Computed values

Compound	Space group	Case	observed	Functional	Remark	Conduction-band effective mass [m₀]
Mg$_5$ZnO$_6$	Cmmm, no. 65	-	-	PBE+D4	-	0.30
HfSi$_5$C$_6$	P3m1, no. 156	-	-	PBE	-	0.94
SiGe5N8	I-4	-0.75% biaxial strain in the (001) plane	-	PBE	-	0.25
In$_2$AlGaMg$_2$O$_8$	Pm, no. 6	uniaxial strain ε = +2% along [001]	-	LDA	-	0.25
ZnIn$_2$SiO$_6$	I4/m, no. 87	-	-	r²SCAN	-	0.28
InGa$_2$P$_3$	R3, no. 146	-	-	PBE+D3(BJ)	-	0.12
MgCd2ZnO4	Pm	-	-	PBEsol+D3(BJ)	-	0.12
LiBiO$_3$	R$\bar{3}$c, no. 167	-	-	revPBE	doubtful: the gap is so narrow that the bands may be inverted	0.33
SiC	P3m1	+2% uniaxial strain along [0001]	unstrained SiC (alpha, wurtzite, P63mc): electron mass 0.6 m_e (300 K)	GFN1-xTB (tight binding)	-	0.61
Ra$_2$SrP$_2$O$_8$	R$\bar{3}$m, no. 166	-	-	PBEsol	-	0.37
MgCdSn$_2$O$_6$	R3, no. 146	-	-	PBE	-	0.22
TeI	-	sheet, +1.5% biaxial strain in its plane	-	PBE+D3	-	0.23